{"compound": "CoCu4", "system": "slab cut parallel to the (100) plane, about 7 Å thick ({211} on the underlying cubic axes), with Ag for the outermost Cu", "method": "PBEsol", "total magnetic moment per atom [μ_B/atom]": 0.32}
{"compound": "(010)-oriented MnFe2Co surface", "space_group": "Imm2, orthorhombic", "system": "6.0 Å film", "method": "r²SCAN", "total magnetic moment per atom [μ_B/atom]": 2.78}
{"compound": "(11-20)-oriented MnZnS2 surface", "space_group": "P3m1, trigonal", "system": "5.8 Å film", "method": "LDA", "remark": "not the ground state", "total magnetic moment per atom [μ_B/atom]": 1.25}
{"compound": "Mn2Fe2Co", "space_group": "C2/m, monoclinic", "method": "optB86b-vdW", "total magnetic moment per atom [μ_B/atom]": 1.58}
{"compound": "(11-20)-oriented RhCo surface", "space_group": "R-3m, rhombohedral", "system": "7.9 Å film", "method": "PBE", "total magnetic moment per atom [μ_B/atom]": 1.27}
{"compound": "HfVSe4", "space_group": "P21/c", "method": "HSE06", "total magnetic moment per atom [μ_B/atom]": 0.18}
{"compound": "CoCu3", "space_group": "C2/c, monoclinic", "method": "PBEsol", "total magnetic moment per atom [μ_B/atom]": 0.36}
{"compound": "HfVO4", "space_group": "F222", "method": "TPSS", "remark": "doubtful: the cells may be in different spin or electronic states, so their differences needn't come from the stated change", "total magnetic moment per atom [μ_B/atom]": 0.17}
{"compound": "(10-11)-oriented Co2Ni2Cu surface", "space_group": "R-3m, rhombohedral", "system": "4.2 Å film", "method": "PBEsol", "total magnetic moment per atom [μ_B/atom]": 0.99}
{"compound": "(11-20)-oriented KTiS2 surface", "space_group": "R-3m, rhombohedral", "system": "5.5 Å film", "method": "PBE", "total magnetic moment per atom [μ_B/atom]": 0.08}
{"compound": "(010)-oriented Ni2AuAg surface", "space_group": "C2/m, monoclinic", "system": "5.5 Å film", "method": "PBE", "total magnetic moment per atom [μ_B/atom]": 0.30}
{"compound": "FeSb2", "space_group": "Pnnm", "method": "LDA", "total magnetic moment per atom [μ_B/atom]": 0.34}